formula	symmetry	theory	formation energy [eV/atom]
monoclinic AgHg$_{2}$InSe$_{4}$	Cm, #8	r2SCAN+rVV10	-0.35
cubic Cs$_{2}$Pb$_{2}$Te$_{3}$	I2$_{1}$3, #199	r2SCAN+rVV10	-0.71
Rh16W7O42(SO6)	Fmmm	r²SCAN	-1.43
monoclinic C$_{4}$Co$_{4}$Na$_{12}$O$_{28}$P$_{3}$S	Cm, #8	r2SCAN+U	-2.02
orthorhombic S$_{3}$Zr$_{2}$	Fddd, #70	r²SCAN	-1.86
Pb8Ti15GeO48	Cm	B3LYP	-2.42
Ge5Te6	C2	r²SCAN	0.00
tetragonal Ga$_{2}$O$_{6}$Sr$_{3}$	I4/mmm, #139	HSE06	-2.46